DFT results

When Pd2Au2Zn in I4/mmm, no. 139 is calculated with DFT (r2SCAN), the density of states within about 0.2 eV of the Fermi level is 0.244 states/eV per atom, the Drude plasma energy (mean over directions) is 6.842 eV, the Drude plasma energy (in the basal plane) is 6.898 eV, the Drude plasma energy (along c) is 6.728 eV, the resistivity times mean free path, ρλ (mean over directions) is 11.46 10⁻¹⁶ Ω m² and the resistivity times mean free path, ρλ (in the basal plane) is 11.30 10⁻¹⁶ Ω m². When BaRuAsO6 in P312, no. 149 is calculated with MACE-MPA-0 (machine-learned potential) (remark: not the ground state), the volume is 15.0 Å³/atom. We ran DFT (PBEsol) on GaAl5P5As in Cm, no. 8 (under biaxial strain of +2% in the (001) plane, other dimensions fixed) and found that its static dielectric constant is 11.4. We ran DFT (r2SCAN) on MgScCuPt in P4mm and found that its density of states within about 0.2 eV of the Fermi level is 0.474 states/eV per atom, its Drude plasma energy (mean over directions) is 6.126 eV, its Drude plasma energy (in the basal plane) is 5.984 eV, its Drude plasma energy (along c) is 6.401 eV, its resistivity times mean free path, ρλ (mean over directions) is 9.875 10⁻¹⁶ Ω m² and its resistivity times mean free path, ρλ (in the basal plane) is 10.65 10⁻¹⁶ Ω m². We ran DFT (r2SCAN) on ZrScRh10 in C2/m (-1.5% uniaxial strain along [100]) and found that its volume is 14.6 Å³/atom. When VB2F8 in C2/m, no. 12 is calculated with DFT (r2SCAN), the magnetic moment is 0.27 μB/atom. When AgCuSb in F-43m (-3% biaxial strain in the (001) plane) is calculated with LDA+SOC, the density of states within about 0.2 eV of the Fermi level is 0.348 states/eV per atom and the mean Fermi velocity is 9.255 10⁵ m/s. When In2Al5Sb7 in R3m, no. 160 (fixed In2Ga5Sb7 cell) is calculated with DFT (PBEsol), the lowest optical phonon at the zone centre (negative if imaginary) is 24.05 cm⁻¹. We ran rVV10 on LiSeS7 in Cm, no. 8 and found that its formation energy is -0.27 eV/atom. When Zr4S2TeSe5 in P1, no. 1 is calculated with HSE06+D3(BJ) (remark: doubtful: it includes the strain energy of another functional's geometry), the energy of mixing from Zr2SSe3 and Zr2STe3 in the Cm structure is 6.797 meV/atom. We ran PET-OMAD-S (machine-learned potential) on zinc telluride (ZnTe) in F-43m, no. 216 ((111) in-plane biaxial strain of +1.5%) and found that its mean lattice thermal conductivity at 300 K is 17.80 W/(m K), its lattice thermal conductivity across the c axis at 300 K is 16.91 W/(m K), its lattice thermal conductivity along the c axis at 300 K is 19.57 W/(m K) and its mean lattice thermal conductivity at 300 K with a single isotope of each element is 18.40 W/(m K). As measured, unstrained ZnTe (cubic, F-43m) has a thermal conductivity of 18 W/(m K) (300 K). We ran MACE-MPA-0 (machine-learned potential) on WMoCoAl in F-43m, no. 216 and found that its shear modulus (Hill average) is 68.80 GPa, its Young's modulus (Hill average) is 188.8 GPa, its elastic constant C11 is 318.9 GPa, its elastic constant C12 is 210.6 GPa, its elastic constant C44 is 80.79 GPa and its Poisson's ratio (Hill average) is 0.372. When Rb3TeF in Pm-3m (+1% biaxial strain in the (001) plane) is calculated with PET-OMAD-S (machine-learned potential), the energy relative to the unstrained cell is 0.727 meV/atom and the mean in-plane stress, positive in tension is 0.344 GPa. When PbSnSe2 in P4/mmm, no. 123 is calculated with SevenNet-l3i5 (machine-learned potential), the formation energy is -0.50 eV/atom. When Ga3In2As4Sb in Imm2 is calculated with DFT (r2SCAN), the volume is 26.2 Å³/atom. We ran DFT (r2SCAN) on Hf2TiZr6Ag3 in Cmmm (-1.5% biaxial strain in the (001) plane) and found that its lattice constant a is 4.387 Å, its lattice constant b is 13.18 Å, its lattice constant c is 8.591 Å, its density is 8.529 g/cm³, its mean distance to the nearest neighbour is 3.049 Å and its shortest distance from Ti to its first shell of neighbours is 3.079 Å.